Computed values

Compound	Space group	Functional	Splitting of the top two valence bands [eV]
Na₂InAcF₈	No. 10	r²SCAN	0.03
(NH₄)₂NaRh(NO₂)₆	No. 202	r²SCAN	0.00
Sr4SbTe2Br	I4/mmm	r2SCAN+rVV10	0.00
C₁₃H₁₈ClNO₂	No. 2	r2SCAN+rVV10	0.01
Fe₂AsP₃	No. 6	r²SCAN	0.14
Er4(Te4O10)(SO4)4	P-1	r²SCAN	0.02
Rb₆OSe₂	No. 164	r2SCAN+rVV10	0.00
Tl3Nd2DySe6	C2/m	r2SCAN+rVV10	1.02